Calculated properties

According to SG4, the (0001) facet of IrN3Sr3 [No. 176] (slab thickness = 7.9 Å) (remark: doubtful: it includes the strain energy of another functional's geometry) has a surface energy per unit area of 0.7 J/m^2.

According to r2SCAN+rVV10, the (001) facet of MoO6Ta2 [No. 136] (slab thickness = 17.0 Å) has a surface energy per unit area of 2.7 J/m^2.

According to r²SCAN, the (010) facet of Ca4InPd [No. 15] (slab thickness = 13.8 Å) has a surface energy per unit area of 0.5 J/m^2.

According to r²SCAN, the (010) surface of BaAsF [C2/m] (8.9 Å film) has a surface energy per unit area of 0.3 J/m^2.

According to r²SCAN, the (110) facet of Ga5Mg [No. 12] (slab thickness = 11.0 Å) (remark: doubtful: it includes the strain energy of another functional's geometry) has a surface energy per unit area of 0.5 J/m^2.

At the GGA-PBEsol level, the (100) surface of CsBeF3 [P212121] (9.6 Å film) shows a surface energy per unit area of 0.3 J/m^2.

At the GGA-PBEsol level, the (0001) facet of Bi2Se3 [No. 167] (slab thickness = 6.5 Å) shows a surface energy per unit area of 0.3 J/m^2.

According to HSE12s, the (110) surface of MnFe3Ni2 [P4mm] (8.0 Å film) (remark: doubtful: it includes the strain energy of another functional's geometry) has a surface energy per unit area of 1.5 J/m^2.

According to PET-OMAD-S (machine-learned potential), the (100) facet of Ba3CaSr2 [No. 65] (slab thickness = 13.3 Å) has a surface energy per unit area of 0.2 J/m^2.

According to r²SCAN, the (110) facet of NO2Zr5 [No. 15] (slab thickness = 9.8 Å) has a surface energy per unit area of 1.8 J/m^2.

At the PET-OMat-S (machine-learned potential) level, the (10-10) surface of Nb6C5N [P-31m] (4.6 Å film) shows a surface energy per unit area of 3.0 J/m^2.

At the r2SCAN+rVV10 level, the (100) surface of BaCuAlSi2 [I-4m2] (4.3 Å film) shows a surface energy per unit area of 1.0 J/m^2.

According to HSE, the (11-20) surface of CaLaNi4Ge2 [P-6m2] (6.1 Å film) (remark: doubtful: it includes the strain energy of another functional's geometry) has a surface energy per unit area of 1.4 J/m^2.

According to GGA-PBEsol, the (110) surface of TaNbCrFe [P4mm] (6.5 Å film) has a surface energy per unit area of 2.9 J/m^2.

At the PET-OMat-S (machine-learned potential) level, the (110) surface of Si2CGe [Fmm2] (8.1 Å film) shows a surface energy per unit area of 1.1 J/m^2.

According to HSE, the (10-10) surface of ScMnGe [P-62m] (22.6 Å film) (remark: doubtful: it includes the strain energy of another functional's geometry) has a surface energy per unit area of 1.6 J/m^2.

According to GGA-PBEsol, the (001) facet of MoO6Sc2 [No. 136] (slab thickness = 4.6 Å) has a surface energy per unit area of 1.6 J/m^2.

At the GGA-PBEsol level, the (100) facet of V9W [No. 11] (slab thickness = 14.0 Å) shows a surface energy per unit area of 3.2 J/m^2.

According to DFT-LDA, the (100) facet of Fe5Pd7 [No. 12] (slab thickness = 19.8 Å) (remark: doubtful: it includes the strain energy of another functional's geometry) has a surface energy per unit area of 2.7 J/m^2.

At the revTPSS level, the (100) facet of PdRb2Se2 [No. 71] (slab thickness = 7.6 Å) (remark: doubtful: it includes the strain energy of another functional's geometry) shows a surface energy per unit area of 0.6 J/m^2.

At the GGA-PBEsol level, the (10-11) surface of La2Y3 [R-3m] (9.3 Å film) shows a surface energy per unit area of 1.1 J/m^2.

At the SevenNet-l3i5 (machine-learned potential) level, the (10-10) surface of Cs3F2Cl [P-3m1] (3.8 Å film) shows a surface energy per unit area of 0.2 J/m^2.

At the HISS level, the (111) facet of Ca8Rh [No. 225] (slab thickness = 12.7 Å) (remark: doubtful: it includes the strain energy of another functional's geometry) shows a surface energy per unit area of 0.4 J/m^2.

At the PET-OMat-S (machine-learned potential) level, the (010) facet of O4ScW [No. 65] (slab thickness = 10.4 Å) shows a surface energy per unit area of 0.7 J/m^2.